tetragonal AgO<sub>4</sub>I [I-42m, #121] (-1% biaxial strain in the (001) plane, indexed on the ordered cell) was studied in DFT-r2SCAN, where its calculated widest gap near the Fermi level equals 1.946 eV and its calculated gap between filled and empty levels equals 0.516 eV. Measurements on unstrained AgO4I (I41/a) find a band gap of 1.69 eV (direct).